compound  symmetry  system  theory  minimum optical phonon frequency ω_min at the Γ point (imaginary modes negative) [1/cm]
In3GaP2As2  Amm2  +1.12% shear strain between [100] and [010]  DFT-PBEsol  43.60